DFT results

Crystal, Space group, Case, Theory, Formation energy of a neutral Ti vacancy including the random phase approximation correction [eV]
Cu2RhTi, I4/mmm, neutral point defect V_Ti, r2SCAN with the RPA's correction, 2.34